[r2SCAN with HSE06 band edges] normal spinel MgAl₂O₄, Ti replacing Mg (Ti_Mg), under the most favourable growth conditions for the dopant, Δμ_Ti = -1.02 eV and Δμ_Mg = -1.63 eV relative to the elemental phases (remark: not checked against measurements): formation energy with Fermi level at valence band top (charge +2) = -7.54 eV, formation energy with Fermi level at valence band top (charge +1) = -3.63 eV, formation energy with Fermi level at valence band top (charge 0) = 1.78 eV, formation energy with Fermi level in mid gap = -0.36 eV
[r2SCAN+rVV10] Se (one atom) on suspended graphene with a 21.8° tilt boundary of pentagons and heptagons, at the top of the permeation barrier (remark: bonds of the sheet break open; within the noise): harmonic wavenumber of the guest with the sheet held still (3rd highest mode, negative if imaginary) = -84 cm-1
[HSE06 on r2SCAN geometries] amorphous Ga₂O₃ (a-Ga₂O₃), Ga atom (bonded to 4 O; 3.27 Å from the defect) at an O vacancy (charge 0; the missing O was bonded to 3 Ga; nearest metals Ga at 1.4 Å, Ga at 1.5 Å, Ga at 2.3 Å, Ga at 3.3 Å and Ga at 3.3 Å) (remark: such values missed their lab check; a learned potential made the glass; the sign means little, as η is near 1): quadrupole coupling C_Q of ⁷¹Ga = -19.4 MHz
[optB88-vdW//rev-vdW-DF2] SiHCl2 adsorbed on Si-terminated TaSi2(10-12) precovered with 7.9 Br per nm², 1.53 nm² cell (remark: the same calculation in rev-vdW-DF2 missed its lab check on clean surfaces; the surface itself rearranges; the layer rearranges into a higher form than its reference, and a lower one may exist; an adsorbed state may be short-lived; the layer has a lower arrangement that the search missed; may include a further rebuilding of the surface): change in adsorption energy from the clean surface (positive if weaker) = 1.17 eV